Simulation summary

Q: What does r2SCAN meta-GGA give for interstitial carbon paired with off-centre substitutional fluorine on the ruthenium site in ruthenium (space group P6_3/mmc) (supercell: 96 sites, separation: 3.54 Å, shared host neighbors: none, Ru neighbors: 6 for C, 3 for F)?
A: The displacement of F from the ideal lattice site is 0.71 Å.